{"formula": "tetragonal AuPd₄Ba₂Sb₃", "sg": "P4̄m2, no. 115", "xc": "r2SCAN", "lattice parameter a [Å]": 4.753, "length of lattice vector c [Å]": 10.61, "density ρ [g/cm³]": 8.742, "mean nearest-neighbour distance [Å]": 2.864}
{"formula": "Ta2RuCo3", "sg": "R-3m", "xc": "PBEsol+DMFT", "largest screened d-shell local moment in the paramagnetic phase [Bohr magnetons]": 0.294, "largest instantaneous d-electron local moment [Bohr magnetons]": 1.518, "effective mass enhancement": 1.350}
{"formula": "GeI3", "sg": "R-3", "case": "-1.5% biaxial strain in the (10-10) plane", "xc": "evGW0@r²SCAN", "computed Eg^dir [eV]": 4.235}
{"formula": "tetragonal AlCd₂CuTe₄", "sg": "I4̄2m, no. 121", "xc": "HSE06", "CBM effective mass [mₑ]": 0.12}
{"formula": "orthorhombic chromium diarsenide (CrAs₂)", "sg": "Pnnm, no. 58", "xc": "PBEsol+SOC", "remark": "not the ground state", "computed band gap [eV]": 0.00}
{"formula": "HfTi2C2", "sg": "P3m1", "case": "at 5 GPa", "xc": "r2SCAN", "(V − V0)/V0 [%]": -3.148}
{"formula": "cubic WBaSe₃", "sg": "Pm3̄m, no. 221", "xc": "r2SCAN", "remark": "without LO-TO splitting", "highest phonon wavenumber at q = 0 (without LO–TO splitting) [1/cm]": 213}
{"formula": "trigonal ordered Cd₀.₆₂₅Hg₀.₃₇₅S", "sg": "P3m1, no. 156", "case": "P3m1-ordered, unlike-pair fraction 38%", "xc": "Stillinger-Weber (force field)", "mean atomic volume [Å^3/atom]": 25.0}
{"formula": "monoclinic ordered Cd₀.₂Zn₀.₈Se₀.₆Te₀.₄", "sg": "Cm, no. 8", "xc": "HISS", "remark": "doubtful", "direction-averaged hole mass mh (harmonic mean) [mₑ]": 0.474}
{"formula": "monoclinic SnCaK₂O₄", "sg": "P2/m, no. 10", "xc": "TM", "ΔHf [eV/atom]": -2.08}
{"formula": "tetragonal NiCa₂N₂", "sg": "I4/mmm, no. 139", "case": "shear strain of +2.4% between the [001] and [110] directions", "xc": "HSE06", "magnetization M [μB per atom]": 0.00}
{"formula": "rhombohedral ordered Sc₂S₀.₅Se₁.₅Te", "sg": "R3m, no. 160", "xc": "rev-vdW-DF2", "CBM effective mass [mₑ]": 0.64}
{"formula": "α-PbO2-type tin(IV) oxide", "case": "biaxially strained by -1.5% in the (100) plane", "xc": "optB88-vdW", "CBM effective mass [mₑ]": 0.17, "lab value": "unstrained SnO2 (P42/mnm): electron mass 0.3 m_e (density-of-states)"}
{"formula": "trigonal NiPt₂Ti₃Ge₃", "sg": "P3m1, no. 156", "xc": "PBEsol", "remark": "without LO-TO splitting", "highest phonon wavenumber at q = 0 (without LO–TO splitting) [1/cm]": 308}
{"formula": "tetragonal Co₂RbSe₂", "sg": "I4/mmm, no. 139", "xc": "PBEsol", "density ρ [g/cm³]": 6.048, "mean nearest-neighbour distance [Å]": 2.534, "lattice parameter a [Å]": 3.820, "length of lattice vector c [Å]": 13.59, "average Rb-site bond length (20 nearest neighbors) [Å]": 3.691}
{"formula": "monoclinic NiCoCr₆Nb₂Zr₂", "sg": "P2/m, no. 10", "case": "constrained to the Ta₂Nb₂Cr₆CoNi lattice", "xc": "PBEsol", "electronic DOS in a window of about ±0.4 eV centered on the Fermi energy [states/eV per atom]": 1.209}
{"formula": "Hg4ZnSeTe4", "sg": "R3m", "case": "+1% uniaxial strain along [0001], other dimensions held", "xc": "GAM", "uniaxial tensile stress (negative in compression) [GPa]": 0.524}
{"formula": "tetragonal yttrium platinum borocarbide (YPt₂B₂C)", "sg": "I4/mmm, no. 139", "case": "uniaxially strained by -1% along [001]", "xc": "r²SCAN+SOC", "mean atomic volume [Å^3/atom]": 12.8}
{"formula": "K4Au2PBi", "sg": "Amm2", "case": "+2% uniaxial strain along [100]", "xc": "r2SCAN", "CBM effective mass [mₑ]": 0.42}
{"formula": "Cr4SbP7", "sg": "P1", "case": "at 20 GPa", "xc": "HSE06", "electronic DOS in a window of about ±0.4 eV centered on the Fermi energy [states/eV per atom]": 0.147}
{"formula": "chalcopyrite zinc silicon diarsenide", "sg": "I4̄2d, no. 122", "case": "uniaxially strained by +2.4% along [001]", "xc": "r2SCAN", "CBM effective mass [mₑ]": 0.32}
{"formula": "cubic beryllium telluride (BeTe)", "sg": "F4̄3m, no. 216", "case": "biaxially strained by -0.8% in the (111) plane", "xc": "mBJ", "direction-averaged hole mass mh (harmonic mean) [mₑ]": 0.327}
{"formula": "K2SrTa2O7", "sg": "I4/mmm", "xc": "DD-RSH-CAM", "computed Eg^dir [eV]": 5.763}
{"formula": "monoclinic MoWNb", "sg": "C2/m, no. 12", "case": "at p = 16 GPa", "xc": "SCAN+rVV10", "electronic DOS in a window of about ±0.2 eV centered on the Fermi energy [states/eV per atom]": 0.444}
{"formula": "trigonal Sr₃Ga₃Ge₂TaO₁₄", "sg": "P321, no. 150", "case": "biaxially strained by +3% in the (0001) plane", "xc": "HSE06", "computed Eg^dir [eV]": 5.244, "E_strained − E_unstrained [meV per atom]": 11.74, "average in-plane stress (tensile positive) [GPa]": 4.431}
{"formula": "tetragonal GaCu₂AuS₄", "sg": "I4̄2m, no. 121", "case": "biaxially strained by -1% in the (001) plane", "xc": "r2SCAN", "reflectivity at 589 nm [%]": 2.324, "n at 589 nm": 1.084, "extinction coefficient at 589 nm": 0.310, "n at 193 nm": 2.142, "extinction coefficient at 193 nm": 1.427}
{"formula": "BaMg2Au2", "sg": "I4/mmm", "case": "+1.5% uniaxial strain along [001]", "xc": "SCAN", "electronic DOS in a window of about ±0.2 eV centered on the Fermi energy [states/eV per atom]": 0.424, "E_strained − E_unstrained [meV per atom]": 0.648, "uniaxial tensile stress (negative in compression) [GPa]": 0.616}
{"formula": "tetragonal ordered InP₀.₅Sb₀.₅", "sg": "P4̄m2, no. 115", "case": "at p = 3 GPa", "xc": "PBEsol", "electronic DOS in a window of about ±0.2 eV centered on the Fermi energy [states/eV per atom]": 0.378, "average vF [10⁵ m/s]": 10.08}
{"formula": "tetragonal TiTaSi", "sg": "P4/nmm, no. 129", "xc": "HISS", "electronic DOS in a window of about ±0.2 eV centered on the Fermi energy [states/eV per atom]": 0.386}
{"formula": "orthorhombic Ni₂FeB", "sg": "Pnma, no. 62", "xc": "PBEsol", "ΔHf [eV/atom]": -0.25}
{"formula": "trigonal HgB₂C₈N₈", "sg": "P3̄m1, no. 164", "xc": "HSE06+BSE", "lowest direct exciton binding energy [eV]": 1.952, "photon energy of the first optically allowed exciton resonance [eV]": 5.621, "n at 589 nm including e–h interaction": 1.636}
{"formula": "trigonal magnesium orthogermanate (Mg₂GeO₄)", "sg": "P3̄m1, no. 164", "xc": "BLYP", "CBM effective mass [mₑ]": 0.38}